Calculated properties

Task: estimate the PBEsol ΔSCF on r²SCAN+rVV10 geometries result for a surface Hf atom (bonded to 6 O and H, and to C of the adsorbate; 1.8 Å below the adsorbate-free surface's top heavy atom) beside the adsorbed product of the step O-H* + Hf(MeCp)2Me(OMe) → O-Hf(MeCp)Me(OMe)* + MeCpH on OH-terminated m-HfO$_2$($\bar{1}$11) (terminal OH: 2.3 nm⁻², bridging OH: 2.3 nm⁻²) (coverage = 0.76/nm2) (remark: its lab check passed, but had no case like this; the product may have lower forms; less sure for a transition metal in a compound).
Answer: core-level Hf 4f7/2 binding-energy shift (relative to the substrate's own line) 0.12 eV

Q: What does HSE06 ΔSCF on r²SCAN+rVV10 geometries give for a Hf atom (bonded to 4 O, and to O of the surface) of intact adsorbed Hf(OMe)4 on dried a-SiO$_2$ with strained, exposed Si atoms and 1.4 free OH groups per nm² (coverage = 0.69/nm2) (remark: not checked against measurements; one small patch, and a learned potential made the glass; the surface is metastable, as it has a lower form; at best metastable, as a reacted form is lower; less sure for a transition metal in a compound)?
A: The core-level Hf 4f7/2 binding-energy shift (relative to Hf bonded to 4 O in gaseous Hf(OMe)4) is 1.54 eV.